According to r2SCAN-D4//ωB97X-D3(BJ), the reactant complex of the gas-phase abstraction Ru(MeCp)2 + H → Ru(cyclo[C(CH2)CHCHCHCH])(MeCp) + H2 (S = 1/2) (remark: not checked against measurements) has an enthalpy at 298 K relative to the separated reactants of -1.4 kJ/mol.
According to rev-vdW-DF2//r2SCAN+rVV10, ClF3 adsorbed on fluorinated rutile SnO2(110), with 4.7 terminal F and 4.7 bridging F per nm² (coverage 0.78 per nm², intact) (remark: not checked against measurements; depends on the slab's thickness) has an adsorption energy (negative if bound) of -0.31 eV.
According to r2SCAN meta-GGA, Pt substituting for Si ($\mathrm{Pt_{Si}}$) in orthorhombic TiSi$_2$ (#63) (most favorable crystallographically distinct site) (remark: not checked against measurements) has a solution energy (against bulk Pt and bulk Si) of -1.01 eV.
At the r2SCAN+rVV10 level, BaZrO$_3$ (perovskite, 8 f.u. cell, 4 Hf in place of Zr) (single SQS realization in space group P42/mmc, no external stress, a ≤ b ≤ c in the pseudocubic frame) (remark: not checked against measurements) shows a lattice constant a of 4.180 Å, a lattice constant b of 4.180 Å, a lattice constant c of 4.180 Å, a volume per formula unit of 73.02 Å³ and a mean bond angle at the anions that join octahedra of 180.0 degrees.
At the r2SCAN+rVV10 level, a loss peak (mostly the O-H stretch of OH bonded to Ga) in the infrared difference spectrum (after less before, reacting groups only, field normal to the surface, 20 cm-1 line width) of the step O-SnMe3* + H2O → O-SnMe2(OH)* + CH4 (earlier: SnMe4 binds at O-H and loses Me as CH4) on amorphous InGaZnO$_4$ surface carrying 6.9 × 10¹⁴ OH/cm² (cell covering 1.2 square nanometres) (remark: such values missed their lab check in r2SCAN+rVV10; one small patch, and a learned potential made the glass; the product may have lower forms) shows a harmonic wavenumber of 3814 cm-1.
At the HSE06 on r2SCAN geometries level, an extra Ru atom in amorphous Y2O3 (charge -1, Fermi level at mid-gap, mean over cells' lowest sites) (remark: not checked against measurements; a learned potential made the glass; charge or spin leaves the guest in some cells; an electronic state is unsure; the glass settled further in some cells) shows a solution energy (against a free Ru atom) of -0.49 eV.
According to RPBE//rev-vdW-DF2, the elementary step Al(CH$_3$)Cl* → AlCl* + CH$_3$* on the Al-terminated D0₂₃-ZrAl$_3$(110) slab (remark: this method puts whole depositions too far uphill) has a reaction energy (each species adsorbed separately) of 0.32 eV.
According to DD-RSH-CAM, Li substituting for Ga ($\mathrm{Li_{Ga}}$) in cubic GaP has a distance from the Li atom to its nearest neighbour, P (charge -1) of 2.31 Å, a displacement of the Li atom from the lattice site (charge -1) of 0.09 Å, a distance from the Li atom to its nearest neighbour, P (charge -2) of 2.30 Å and a displacement of the Li atom from the lattice site (charge -2) of 0.09 Å.
According to PBEsol on HSE06 geometries, C substituting for B adjacent to Si substituting for B ($\mathrm{C_{B}}$–$\mathrm{Si_{B}}$) in h-BN (at the measured lattice, charge +1, spin 1/2, about C1 symmetry, nucleus: Si with 3 N at 1.68 to 1.74 Å, part of the defect and with the most spin) has a net spin on the atom (in its Voronoi cell) of 0.528 electrons.
At the rev-vdW-DF2 level, dissociation of Al(Me-amd)I2* into AlI$_2$* and Me-amd* on Ni$_2$Al$_3$(10$\bar{1}$1) with Al termination (Me-amd: N,N'-dimethylacetamidinate) (remark: this method puts whole depositions too far uphill; an adsorbate has partly split) shows a reaction energy (each species adsorbed separately) of -0.08 eV.
At the optB88-vdW//rev-vdW-DF2 level, the reaction Rh(EtCp)(chd)* + H* → Rh(chd)* + EtCpH* on Rh(211) precovered with 11.2 H per nm² (1.78 nm² cell, EtCpH: 1-ethylcyclopentadiene, chd: 1,3-cyclohexadiene) (remark: the same calculation in rev-vdW-DF2 missed its lab check on clean surfaces' barriers; an earlier saddle may be higher) shows an activation barrier from the separately adsorbed reactants of 0.67 eV.
According to PBEsol on HSE06 geometries, Ti substituting for Ga adjacent to Zn substituting for Ga ($\mathrm{Ti_{Ga}}$–$\mathrm{Zn_{Ga}}$) in β-Ga$_2$O$_3$ (charge +1, spin 1/2, on the Ga site with 4 O at a mean 1.84 Å and the Ga site with 6 O at a mean 2.00 Å, about C1 symmetry, nucleus: Ga with 4 O at 1.81 to 1.91 Å, 1.91 Å from the atom with the most spin) (remark: the isotropic part lacks core polarization) has an isotropic ⁶⁹Ga hyperfine coupling a of -51.8 MHz and an axial ⁶⁹Ga hyperfine coupling b (A∥ = a + 2b) of -1.24 MHz.
According to r2SCAN with a full core hole, an O atom (neighbours Ga at 1.87 Å (which has 5 O), Ga at 1.96 Å (5 O), Ga at 1.99 Å (5 O)) in a-InGaO (In:Ga = 1:5) (pristine structure from quench run 4, 1 eV line broadening, absolute energy scale set by the measured peak of ZnO) (remark: such values missed their lab check; a learned potential made the glass) has an onset of the O K-edge absorption (where the cross-section reaches 0.25 Mb) of 532.17 eV, a centroid of the O K-edge absorption (over 528 to 548 eV) of 538.97 eV, a peak energy of the O K-edge absorption (1st of 3 peaks) of 534.2 eV, a peak energy of the O K-edge absorption (2nd of 3 peaks) of 540.0 eV and a peak energy of the O K-edge absorption (3rd of 3 peaks) of 547.1 eV.
At the binary-encounter-Bethe (BEB) theory on G0W0 levels//ωB97X-D3(BJ) level, gaseous V(NHMe)4 (name: tetrakis(methylamido)vanadium) (remark: not checked against measurements) shows an electron-impact ionization rate coefficient (Maxwellian electrons, kT = 2 eV) of 1.3e-15 m³/s, an electron-impact ionization rate coefficient (Maxwellian electrons, kT = 3 eV) of 8.2e-15 m³/s, an electron-impact ionization rate coefficient (Maxwellian electrons, kT = 5 eV) of 4.5e-14 m³/s and an electron-impact ionization rate coefficient (Maxwellian electrons, kT = 10 eV) of 2.1e-13 m³/s.
At the r2SCAN meta-GGA level, O on N's site next to a vacancy of N in beta-Si3N4 (P63/m) (on the N site with 3 Si neighbours at a mean 1.73 Å and the N site with 3 Si neighbours at a mean 1.74 Å, net spin 0 μB at charge 0 and 1 μB at charge -1, in a metastable form at charge 0) (remark: such values missed their lab check) shows a relaxation energy (charge 0, from the geometry of charge -1) of 0.93 eV, a Huang Rhys factor (charge 0, from the geometry of charge -1) of 25, an effective phonon energy (charge 0, along the 0/-1 configuration coordinate) of 30 meV, a relaxation energy (charge -1, from the geometry of charge 0) of 1.23 eV, a Huang Rhys factor (charge -1, from the geometry of charge 0) of 32 and an effective phonon energy (charge -1, along the 0/-1 configuration coordinate) of 34 meV.
At the r2SCAN+rVV10 level, (benzene)(1,3-cyclohexadiene)ruthenium adsorbed on bare RuAl(110) (1.00 intact molecules per nm²) (remark: partly dissociated, with a bond stretched by over 18%; at best metastable, as a reacted form is lower in r2SCAN+rVV10) shows a net Bader charge on the adsorbate of -1.58 e and a work function change on adsorption of -1.20 eV.
According to r2SCAN meta-GGA, ZnO:Hf (P63mc, [Hf] = 2.6×10²¹ cm⁻³, 6.25% of Zn sites) (r2SCAN cell size and shape kept as before doping, periodically spaced neutral dopants, local point group 3m) (remark: the same calculation in HSE06 missed its lab check; another form is close in energy, and other methods may prefer it) has a change from spin-orbit coupling in the optical effective mass (undoped host with as many electrons in rigid bands) of 0.0 %.
According to HSE06 + transition-state theory with a kT/h prefactor, a Si dangling bond (backed by three Si) near the interface of SiO2 on Si0.75Ge0.25(001) strained to Si (0.8 Å into the Si0.75Ge0.25 from interface 2, total charge +1, reaction: Si-F → bare Si + F in a nearby bond) (remark: one path at one site in one model; the products have a lower arrangement; not checked against measurements) has a log10 of the reverse rate per second (at 125 °C) of 1.4 and a log10 of the reverse rate per second (at 400 °C) of 6.3.
At the HSE06 on r2SCAN+rVV10 geometries level, an α-In$_2$Se$_3$-type Al$_2$Se$_2$Te monolayer ordered Se-Al-Se-Al-Te upward (relaxed from a polar starting structure with the fourfold-coordinated metal at the bottom and the sixfold-coordinated one on top) (remark: not checked against measurements) shows an out-of-plane 2D polarization (positive upward) of -14.03 pC/m and an electrostatic potential step (vacuum above minus below) of -1.585 V.
According to RPBE//r2SCAN+rVV10, the reaction O-H* + O-Sb(NMe2)2* → (O)2Sb(NMe2)* + HNMe2 (later ligand exchange; following O-H* + Sb(NMe2)3 → O-Sb(NMe2)2* + HNMe2; the grafted Sb is bonded to one O of the surface) on amorphous SiO2 with 4.1 OH per nm² (1.45 nm² cell) (remark: not checked against measurements; may be largely strain; one patch of a glass that a learned potential made) has a reaction energy (to the separated products) of 0.17 eV, a reaction energy (to the adsorbed products, before desorption) of 0.38 eV and a desorption energy of the gaseous product of -0.21 eV.
At the harmonic transition-state theory on RPBE//rev-vdW-DF2 level, PH* dissociation to H* and P* on the Cu(111) surface shows a log10 of the forward rate constant in s⁻¹ (200 °C) of 9.0, a log10 of the forward rate constant in s⁻¹ (300 °C) of 9.7, a log10 of the forward rate constant in s⁻¹ (400 °C) of 10.2 and a log10 of the backward rate constant in s⁻¹ (300 °C, per site at unit coverages) of 9.5.
According to HSE06 hybrid DFT, a substitutional S atom adjacent to a substitutional S atom ($\mathrm{S_{Si}}$–$\mathrm{S_{Si}}$) in diamond cubic Si (#227) (charge +1, spin 1/2, about D3d symmetry, nucleus: Si with 4 Si at 2.35 to 2.36 Å, 4.47 Å from the atom with the most spin, mean of 6 alike) (remark: probably depends on the cell's size; sensitive to the k-mesh) has a net spin on the atom (in its Voronoi cell) of 0.002 electrons and a net s spin on the atom (in its PAW sphere) of 0.001 electrons.
At the r2SCAN+rVV10 level, tetragonal HfO$_2$:Sr,W (P42/nmc, 6.25% Sr and 6.25% W relative to all cations) (fully relaxed, single Hf$_{28}$Sr$_2$W$_2$O$_{64}$ SQS) (remark: the tetragonal cell is distorted, and is tetragonal only on average) shows a volume per cation site of 33.74 Å³.
According to r2SCAN meta-GGA, an O atom (bonded to 1 In and 3 Zn; 3.58 Å from the defect) at an O vacancy holding one H (charge +1; as H on metal; the missing O was bonded to 4 In and 1 Zn; nearest metals Zn at 2.1 Å, In at 2.3 Å, In at 2.3 Å, In at 2.5 Å and In at 2.7 Å) in a-InZnO (In:Zn = 2:1) (remark: such values missed their lab check; a learned potential made the glass; the sign means little, as η is near 1) has a quadrupole coupling C_Q of ¹⁷O of 2.47 MHz and a field-gradient asymmetry η of 0.92.
At the r2SCAN+rVV10 level, the reaction Si-O + H2 → Si-H + H-O of one molecule with one Si-O bond in non-crystalline SiOₓ of composition x = 1.5 (Si$_{44}$O$_{66}$ cell) (scission of a representative 1.6 Å bond, with 4 O around the attacked silicon and 2 Si subtending 156° at the leaving oxygen) (remark: the glass is a bond-switching model) shows a computed gap of the cell at Γ (before the molecule comes) of 3.02 eV and a computed gap of the cell at Γ (with the molecule beside it, before it reacts) of 3.00 eV.
According to r2SCAN meta-GGA, an O atom (bonded to 2 Ga and 1 Zn at 1.81 to 2.27 Å) in amorphous Ga-Zn oxide (Ga:Zn = 5:1) (defect-free, quenched sample 7) (remark: such values missed their lab check; a learned potential made the glass; the sign means little, as η is near 1) has a quadrupole coupling C_Q of ¹⁷O of -4.65 MHz and a field-gradient asymmetry η of 0.92.
According to r2SCAN meta-GGA, a Zn atom (bonded to 4 O; to 5 O without the defect; 2.59 Å from the defect) at interstitial H (charge -1; as a hydroxyl; nearest metals Zn at 2.5 Å, Zn at 2.6 Å, Zn at 2.7 Å, Zn at 2.8 Å and Zn at 2.9 Å) in a-InZnO (In:Zn = 1:2) (remark: not checked against measurements; a learned potential made the glass; it may ionize in a larger cell; metals trap two of the electrons, and in HSE06 such forms are almost never as stable as charge +1; includes a lasting rearrangement of the glass; without the cell's charged background, about 0.2 eV higher per unit of positive charge; with the core hole its sign may differ) has an initial-state Zn 1s binding-energy shift (relative to its element's mean in the defect-free film) of 0.31 eV and an initial-state Zn 1s binding-energy shift (relative to the same atom without the defect) of 0.33 eV.
At the optB88-vdW//rev-vdW-DF2 level, CH$_2$ on CH$_2$CHCHCH$_2$-precovered Mo(110) (1.8 CH$_2$CHCHCH$_2$/nm²) (1.12 nm² of surface per periodic cell) (remark: the same calculation in rev-vdW-DF2 missed its lab check on clean surfaces; the layer has a lower arrangement that the search missed) shows a formation energy (against CH4(g) and H2(g)) of 0.30 eV and a change in adsorption energy from the clean surface (positive if weaker) of 0.00 eV.
At the PBEsol + Landauer transport level, Cl solute at the Σ9 (114)[1$\bar{1}$0] STGB in fcc Ir (solute in place of Ir, solute density per area 0.8 nm⁻²) (remark: the same calculation in r2SCAN missed its lab check on pure metals' clean boundaries; a lower structure may exist; may not be converged) shows a specific resistance added to the clean boundary's of 0.024 fΩ m², a specific resistance of 0.567 fΩ m², a mean electron reflection probability of 53.9 % and a Landauer conductance per area of 0.9499 ×10¹⁵ S/m².
At the HSE06 hybrid DFT level, Ge substituting for Zr adjacent to Sc substituting for Zr ($\mathrm{Ge_{Zr}}$–$\mathrm{Sc_{Zr}}$) in baddeleyite (ZrO$_2$) (charge 0, spin 1/2, about C1 symmetry, nucleus: Ge with 6 O at 1.86 to 2.02 Å, part of the defect, 1.86 Å from the atom with the most spin) (remark: a lower, rearranged state exists; the isotropic part lacks core polarization) shows a principal ⁷³Ge hyperfine value (smallest in size) of 7.46 MHz, a principal ⁷³Ge hyperfine value (middle in size) of 7.57 MHz and a principal ⁷³Ge hyperfine value (largest in size) of 8.22 MHz.
At the r2SCAN+rVV10 level, a freestanding Hf$_{0.5}$Zr$_{0.5}$O$_2$ membrane with (010) faces and 6 cation layers, derived from the polar oIII polymorph (Pca2_1) (spontaneous polarization along c, Hf/Zr/Hf/Zr plane sequence, top and bottom surfaces each with 1 NH$_3$ added per 27 Å²) (remark: not checked against measurements; the bare film is only metastable) shows an energy change from the bare film (per NH3 taken up, negative if favorable) of -1.699 eV.
According to r2SCAN meta-GGA, H_O (one H on an O site) in amorphous In-Si-Zn oxide with In:Si:Zn = 3:1:2 (charge q = -1, H threefold coordinated to In at 1.87, 1.89 and 2.41 Å, with its closest O 2.59 Å away) (remark: a learned potential made the glass; this method's wavenumbers just missed their lab check) has a highest harmonic wavenumber of H of 1433 cm-1 and a Bader charge of H of -0.48 e.